Q: What does harmonic transition-state theory on rev-vdW-DF2 give for the reaction Ru(cymene)(chd)* → Ru(cyclo[C(C(CH3)2)CHCHC(CH3)CHCH])(chd)* + H* on Ru(0001) precovered with 5.0 O per nm² (1.59 nm² cell, chd: 1,3-cyclohexadiene, cymene: p-cymene) (remark: this method missed its lab check on clean surfaces' barriers; may be too fast, as any rise to the separated fragments isn't counted)?
A: The log10 kf(200 °C) in s⁻¹ is 8.8, the log10 kf(300 °C) in s⁻¹ is 9.5 and the log10 kf(400 °C) in s⁻¹ is 9.9.

Task: estimate the harmonic transition-state theory on optB88-vdW//rev-vdW-DF2 result for the reaction NiCp(NO)* + H* → Ni(NO)* + CpH* on Ni(111) (remark: the same calculation in rev-vdW-DF2 missed its lab check on barriers; the path's real top is probably higher; only an estimate, as no saddle converged).
Answer: 200 °C forward rate constant per site at unit coverages, log10(k/s⁻¹) -0.3, 300 °C forward rate constant per site at unit coverages, log10(k/s⁻¹) 1.9 and 400 °C forward rate constant per site at unit coverages, log10(k/s⁻¹) 3.4